InGaAs2O8 [C2] by PBEsol (remark: doubtful: the cell and its end members may not have kept one structure) -> alloy formation enthalpy from the C2221 parent compounds GaAsO4 and InAsO4 2.009 meV/atom